DFT results

MgPb$_2$Sn$_3$Te$_6$ [C2/m, no. 12] was studied in AM05 (remark: doubtful: it includes the strain energy of another functional's geometry), where its E$_{form}$ equals -0.38 eV/atom. Rh$_2$Pt [Pnma, no. 62] was studied in PET-OMat-S (machine-learned potential), where its E$_{form}$ equals -0.03 eV/atom. Within PET-OMat-S (machine-learned potential), Sb$_2$AsSe$_2$ [C2/m, no. 12] (remark: doubtful: it includes the strain energy of another functional's geometry) is found to have an E$_{form}$ of -0.14 eV/atom. Co$_2$IrNi$_3$GeSi$_5$ [Pmm2, no. 25] was studied in revTPSS (remark: doubtful: it includes the strain energy of another functional's geometry), where its E$_{form}$ equals -0.47 eV/atom.